Computed values

DFT (r2SCAN) run on RbKAgF₆ (space group Cm) finished: one-dimensional rms displacement of Rb atoms at 0 K = 0.050 Å, one-dimensional rms displacement of K atoms at 0 K = 0.069 Å, one-dimensional rms displacement of Ag atoms at 0 K = 0.040 Å, one-dimensional rms displacement of F atoms at 0 K = 0.073 Å
DFT (r2SCAN) run on ordered Ga₀.₅Al₀.₅N (space group Pmc2₁) finished: one-dimensional rms displacement of Ga atoms at 0 K = 0.035 Å, one-dimensional rms displacement of Al atoms at 0 K = 0.042 Å, one-dimensional rms displacement of N atoms at 0 K = 0.048 Å